formula & space group & system & theory & remark & result \\
\hline
ordered Zr₀.₅Ti₀.₅Se₁.₅Te₀.₅ & Pm, no. 6 & neutral Te-on-Se antisite (site 4 of 6), 24-site supercell & rev-vdW-DF2 & - & electronic DOS in a window of about ±0.4 eV centered on the Fermi energy 0.350 states/eV per atom \\
K2PtTe2 & Immm & - & DFT (r2SCAN) & - & average volume per atom 33 Å³/atom \\
Ga4AlSb5 & I-4 & (100) surface, 4.8 Å film & DFT (r2SCAN) & doubtful: it includes the strain energy of another functional's geometry & specific surface energy 0.9 J/m^2 \\
ordered Rb₀.₅K₀.₅CaSb & P4mm, no. 99 & neutral Rb-on-K antisite, 24-atom host supercell, chemical potentials taken from the elemental phases & LAK & doubtful: it includes the strain energy of another functional's geometry & E_f -0.1 eV \\
K₅CuBi₂ & R3̄m, no. 166 & - & PET-OMat-S (machine-learned potential) & - & average volume per atom 39 Å³/atom \\
CaFeSbO5 & C2/c & - & DFT (r2SCAN) & - & lattice constant a 6.735 Å; cell parameter along the b axis 9.203 Å; unit-cell parameter c 7.340 Å \\
Ba2IrO6 & Fm-3m & - & DFT (PBEsol) & - & average volume per atom 15 Å³/atom \\
K₂CuNbSe₄(010) & Fddd, no. 70 & 10.0 Å thick layer & DFT (r2SCAN) & - & E_vac − E_CBM 3.7 eV \\
FeCo₈Ni₃ & P3̄1m, no. 162 & - & DFT (PBEsol) & - & electronic DOS in a window of about ±0.4 eV centered on the Fermi energy 1.095 states/eV per atom; spin polarisation of the electronic states near the Fermi level -55.94 %; VRH shear modulus G 111.3 GPa; polycrystalline Young's modulus (Hill) 288.5 GPa; elastic stiffness c11 398.4 GPa; elastic stiffness c12 177.8 GPa \\
NbNi5 & F-43m & V substituting for Nb, 1 in 4 & DFT (r2SCAN) & - & substitution energy E_sub 1.1 eV \\
PdIn₂(111) & Fm3̄m, no. 225 & 11.0 Å thick layer & hybrid DFT (HSE06) & doubtful: it includes the strain energy of another functional's geometry & specific surface energy 0.8 J/m^2 \\
Sr₂Mg₆Zn₃ & P6̄2m, no. 189 & - & DFT (PBEsol) & - & electronic DOS in a window of about ±0.4 eV centered on the Fermi energy 0.596 states/eV per atom \\
CaY₂Te₃(112̄0) & P3̄m1, no. 164 & 4.4 Å thick layer & DFT (PBEsol) & - & work function 3.0 eV \\
α-cristobalite beryllium fluoride(001) & - & 6.6 Å thick layer & DFT (r2SCAN) & - & E_vac − E_CBM 1.8 eV \\
Pd₈Te₇Cl & Pmm2, no. 25 & middle dopant–dopant configuration & DFT (PBEsol) & - & electronic DOS in a window of about ±0.4 eV centered on the Fermi energy 0.541 states/eV per atom \\
Tl4CdHgSi2Te8 & P-42m & - & hybrid DFT (HSE06) & - & calculated energy gap 1.2 eV \\